r²SCAN+rVV10 gives HfO$_2$:Ti (Pca2₁, Ti on 12.5% of cation sites) ((001)-oriented film at 0% biaxial strain, single Hf$_{28}$Ti$_4$O$_{64}$ special quasirandom structure) (remark: not checked against measurements) a calculated band-gap energy (counting any defect levels) of 3.30 eV.
HSE06 on r²SCAN+rVV10 geometries predicts that anatase (TiO$_2$)_8 containing 3 substitutional Sn at Ti positions (stress-free P2 structure, one SQS configuration) (remark: not checked against measurements) has a calculated band-gap energy of 3.98 eV.
r²SCAN+rVV10 predicts that planar-constrained hexagonal h-Al$_{0.67}$Sc$_{0.33}$N doped with Hf on 12.5% of cation sites and charge-balanced by 4.17% cation vacancies (no applied stress, one SQS realization with cell contents Al$_{24}$Sc$_{16}$Hf$_6$N$_{48}$) (remark: the same calculation in HSE06 missed its lab check) has a calculated band-gap energy (counting any defect levels) of 1.62 eV.
HSE06 on r²SCAN+rVV10 geometries predicts that a parallel bilayer of boron phosphide on MoS2 in AbA Bc stacking (stacking notation starts at the bottom, capitals mark anions, common in-plane lattice imposed on the layers) (remark: not checked against measurements) has a calculated band-gap energy of 1.24 eV.
HSE06 predicts that wurtzite AlN with Ca on 12.5% of the cation sites and Zr on 12.5% of the cation sites (stress-free, one quasi-random Al36Ca6Zr6N48 cell) (remark: this method missed its lab check) has a calculated band-gap energy (counting any defect levels) of 2.68 eV.
HSE06 on r²SCAN+rVV10 geometries predicts that antipolar orthorhombic (Pbca) ZrO2 with Ce on 6.25% of the cation sites (clamped to the polar phase's (111) plane at -2% biaxial strain, in its own lowest orientation, one quasi-random Zr30Ce2O64 cell) (remark: not checked against measurements) has a calculated band-gap energy (counting any defect levels) of 4.25 eV.
HSE06 on r²SCAN+rVV10 geometries predicts that a rutile-type TiO$_2$–ZrO$_2$ superlattice with (001) interfaces (layers alternately 2 and 2 cation planes thick, unstressed cell, SG I-4) (remark: not checked against measurements) has a calculated band-gap energy of 4.00 eV.
HSE06 on r²SCAN+rVV10 geometries predicts that Ruddlesden-Popper-type Sr$_3$Hf$_2$O$_7$ ((001) film at 0% biaxial strain, space group Cmc21) (remark: not checked against measurements) has a calculated band-gap energy of 5.88 eV.
r²SCAN+rVV10//rev-vdW-DF2 gives monoclinic HfCl$_4$ (hafnium tetrachloride) [P2/c, #13] (remark: has imaginary modes; on a k-mesh that can miss the band edges) a calculated band-gap energy of 4.34 eV.
HSE06 gives ZrO$_2$:Ti (Pca2₁, Ti on 3.12% of cation sites) (no applied stress, one SQS realization with cell contents Zr$_{31}$TiO$_{64}$) (remark: not checked against measurements) a calculated band-gap energy (counting any defect levels) of 4.82 eV.
PBEsol gives aluminum-doped HfO$_2$, monoclinic P21/c polymorph, 6.25% cation-site substitution, 1.56% of O sites vacant as compensation (coherent with the (111) plane of the polar phase at +1% biaxial strain, in its own most stable orientation, one SQS supercell (Hf$_{30}$Al$_2$O$_{63}$)) (remark: not checked against measurements; the monoclinic phase is strongly distorted) a calculated band-gap energy (counting any defect levels) of 4.19 eV.
PBEsol predicts that the antipolar Pbca polymorph of Hf$_{0.5}$Zr$_{0.5}$O$_2$ co-substituted with yttrium (3.12% of metal sites) and scandium (3.12% of metal sites) and compensated by oxygen vacancies (1.56% of oxygen sites) (no applied stress, one SQS realization with cell contents Hf$_{15}$Zr$_{15}$YScO$_{63}$) (remark: not checked against measurements) has a calculated band-gap energy (counting any defect levels) of 3.60 eV.